Computed values

| Compound | Space group | Case | Functional | Result |
|---|---|---|---|---|
| GeSi2O6 | C2 | Ga substituting for Ge, 1 in 4 | PBEsol | cell parameter a 8.768 Å; lattice parameter b 4.936 Å; c-axis length 5.523 Å; average nearest-neighbor distance at the 4-coordinate dopant site 1.818 Å; change in cell volume per atom 1.634 % |
| Co1 Mn1 S2 | R-3m | - | PBE | cell parameter a 3.529 Å; c-axis length 16.33 Å; mass density 5.036 g/cm³; mean nearest-neighbour (NN) spacing 2.419 Å; shortest interatomic contact 2.386 Å |
| ordered Sn0.75Si0.25O2 | Cmmm | Cl replacing O (next to 1 Si and 2 Sn), site fraction 1/16 | PBEsol | cell parameter a 7.022 Å; lattice parameter b 6.563 Å; c-axis length 6.213 Å; average nearest-neighbor distance at the 3-coordinate dopant site 2.395 Å; change in cell volume per atom 8.447 % |
| B2 In1 N3 | Cmc2_1 | Si replacing B (site 2 of 2), site fraction 1/16 | PBEsol | cell parameter a 2.792 Å; lattice parameter b 16.43 Å; c-axis length 4.424 Å; average nearest-neighbor distance at the 4-coordinate dopant site 1.755 Å; change in cell volume per atom 2.174 % |